Simulation summary

compound; space group; system; functional; remark; result
hexagonal tripotassium bismuthide; P63/mmc, No. 194; (0001) face, film 21.7 angstroms in thickness; MS1; doubtful: it includes the strain energy of another functional's geometry; γ_surf 0.18 J/m2
monoclinic VPd2NiGe2; P21/m, No. 11; -; DFT-PBEsol; -; "a-axis lattice constant 6.771 angstrom; b lattice parameter 3.391 angstrom; lattice parameter c 7.887 angstrom; density ρ 9.384 g/cm^3; mean distance to the closest neighbouring atom 2.462 angstrom; conventional unit cell angle β 113.9 degrees"
cubic Ti4Ir7Ge6; Im-3m, No. 229; neutral Ge-on-Ir antisite defect (6-fold site), 34 atoms per supercell, pure elements as reference; r2SCAN+D3(BJ); -; defect formation enthalpy ΔHf 5.15 eV
tetragonal HfNi2Si2; I4/mmm, No. 139; -; DFT-PBEsol; -; D(E) averaged from about 0.4 eV below to about 0.4 eV above EF 0.555 states/eV per atom
tetragonal Sr2Mg4SnGe3; P-4m2, No. 115; neutral vacancy on the Mg sublattice (site 3 of 3), cell size N_atoms = 30; BEEF-vdW; -; D(E) averaged from about 0.4 eV below to about 0.4 eV above EF 0.316 states/eV per atom
orthorhombic TiHf2NbO8; Pmm2, No. 25; neutral vacancy on the O sublattice (site 6 of 8), cell size N_atoms = 24; DFT-r2SCAN; -; "average displacement of first-nearest-neighbor atoms away from the defect site 0.005 angstrom; largest atomic shift in the host crystal 0.035 angstrom"
hexagonal SnSSe; P63mc, No. 186; -; r2SCAN+D3(BJ); -; reciprocal of the direction-averaged inverse hole effective mass 0.760 mₑ
trigonal In6P2As3Sb; P3m1, No. 156; Sn dopant on a P site (site 1 of 2), on 1 of 6 sublattice sites; DFT-PBEsol; doubtful; substitutional energy 0.38 eV
MnFe2Ni; P4mm; (110) surface, 6.9 Å film; HISS; doubtful: it includes the strain energy of another functional's geometry; γ_surf 0.49 J/m2
orthorhombic La3FeC3; Cmcm, No. 63; (001) face, film 13.6 angstroms in thickness; DFT-HSE06; -; magnetic moment per atom 0.29 μB per atom
Al2Te5; I4/m; -; DFT-HSE06; -; "elastic tensor component C44 15.52 GPa; Poisson's ratio from the Hill-averaged bulk and shear moduli 0.091; polycrystalline longitudinal elastic wave velocity vl 2.732 km s⁻¹; transverse elastic wave velocity in the polycrystal 1.832 km s⁻¹; Debye temperature ΘD from the average sound velocity 186.3 K"
hexagonal Zr4AuGaN2; P-6m2, No. 187; -; DFT-r2SCAN; -; theoretical Eg 0.00 eV
hexagonal LaH3O3; P63/m, No. 176; (0001) face, film 3.8 angstroms in thickness; HISS; -; electron affinity χ 0.97 eV
trigonal Ti6Ge2Si; P31m, No. 157; neutral vacancy on the Si sublattice, 54 atoms per supercell, pure elements as reference; DFT-r2SCAN; -; defect formation enthalpy ΔHf 3.02 eV
monoclinic MgAg2SnTe3Se; Cm, No. 8; -; HSE12s; -; theoretical Eg 0.85 eV
Sr4CaBi2O2; P4/mmm; -; DFT-r2SCAN; -; bulk modulus B 47 GPa
tetragonal Pt2Ni; I4/mmm, No. 139; -; HSEsol; -; magnetic moment per atom 0.57 μB per atom
Au2Al; -; (110) film, about 8 Å thick, with Mg for the outermost Al; vdW-DF3-opt2; doubtful; D(E) averaged from about 0.2 eV below to about 0.2 eV above EF 0.298 states/eV per atom
tetragonal WZnAl2; I-4m2, No. 119; -; PET-MAD-S 1.6 (machine-learned potential); -; "elastic tensor component C44 102.2 GPa; Poisson's ratio from the Hill-averaged bulk and shear moduli 0.234; polycrystalline longitudinal elastic wave velocity vl 5.833 km s⁻¹; transverse elastic wave velocity in the polycrystal 3.438 km s⁻¹; Debye temperature ΘD from the average sound velocity 464.6 K"
monoclinic La2Ti2O7 (lanthanum dititanate); C2/m, No. 12; (110) face, film 11.6 angstroms in thickness; DFT-r2SCAN; -; γ_surf 0.83 J/m2
tetragonal Sc5ZrIn4; P4/mmm, No. 123; neutral In-on-Zr antisite defect, 40 atoms per supercell, pure elements as reference; r2SCAN+D3(BJ); -; defect formation enthalpy ΔHf -0.80 eV
hexagonal Zr2PtPdGa2; P-6m2, No. 187; -; DFT-PBEsol; -; bulk modulus B 155 GPa
Pt2AuAg3; P-3m1; -; DFT-r2SCAN; -; "a-axis lattice constant 5.658 angstrom; lattice parameter c 7.096 angstrom"
trigonal TiWP2; P-3m1, No. 164; (11-20) face, film 11.2 angstroms in thickness; DFT-HSE06; doubtful: it includes the strain energy of another functional's geometry; γ_surf 2.03 J/m2